First-principles data

compound & symmetry & method & formation energy per atom [eV per atom] & experiment \\
\hline
RbNpCl5 & C2/c & r²SCAN+U & -2.15 & - \\
Fr2ZrBr6 & Fm-3m & r²SCAN+rVV10 & -1.90 & - \\
Ni2ZnAs & P21/c & r2SCAN & -0.20 & - \\
Ti$_3$MoAu & Cmcm & r2SCAN & -0.26 & - \\
ordered Hf$_{0.5}$Ti$_{1.5}$CSb & P3m1 & r2SCAN & -0.77 & - \\
KSrVO4 & Pnma & r2SCAN & -2.88 & - \\
Ce$_5$C$_2$Cl$_9$ & P-1 & r²SCAN+U & -2.25 & - \\
CrTe$_2$ & C2/m & r²SCAN+rVV10 & -0.36 & - \\
NbHBr$_6$ & P-1 & r²SCAN+rVV10 & -0.78 & - \\
Fr$_3$HI$_2$ & P-3m1 & r²SCAN+rVV10 & -1.17 & - \\
Mg$_8$Rh$_2$Pd & C2/m & r2SCAN & -0.37 & - \\
ordered Hf$_{1.5}$Zr$_{0.5}$Si & Fmm2 & r2SCAN & -0.80 & - \\
NiIrAsO6 & P-31c & r²SCAN+U & -1.16 & - \\
Rb$_2$TlUTe$_4$ & P2/m & r²SCAN+rVV10 & -0.94 & - \\
Fe$_5$Co$_4$ & I4/mmm & r2SCAN & -0.15 & - \\
RuI$_2$Cl & Amm2 & r²SCAN+rVV10 & -0.35 & - \\
La$_3$Sc$_2$ & R-3m & r2SCAN & 0.09 & - \\
Sc$_5$Re$_8$Si$_{12}$ & Amm2 & r2SCAN & -0.64 & - \\
K$_2$IrF$_6$ & P-3m1 & r2SCAN & -2.43 & - \\
Sr$_2$NpZrO$_6$ & C2/m & r²SCAN+U & -3.54 & - \\
Ca$_8$PdZn$_2$ & C2/m & r2SCAN & -0.19 & - \\
Sr2CuRhO5 & Cmc21 & r²SCAN+U & -1.89 & - \\
Cs$_2$NbCl$_4$F$_2$ & I4/mmm & r²SCAN+rVV10 & -2.49 & - \\
Mn6C2N & P-31m & r2SCAN & -0.15 & - \\
Ba$_2$Pd$_3$PtSn$_4$ & P-4m2 & r2SCAN & -0.77 & - \\
MgHfPt$_2$Al$_2$ & P-3m1 & r2SCAN & -0.94 & - \\
Sc$_2$Ni$_3$IrSi$_4$ & P-4m2 & r2SCAN & -0.88 & - \\
Sc$_3$Pt$_4$In$_4$ & Immm & r2SCAN & -0.90 & - \\
Na$_3$Sr$_2$YbBi$_3$ & Amm2 & r²SCAN+rVV10 & -0.86 & - \\
RbLiHgSe$_2$ & I-4m2 & r²SCAN+rVV10 & -1.02 & - \\
Sn & P6$_3$/mmc & r2SCAN & 0.25 & Sn (α, cubic, Fd-3m): formation enthalpy = -2 kJ/mol (relative to β-Sn) \\
TiMo$_2$ & I4/mmm & r2SCAN & -0.15 & - \\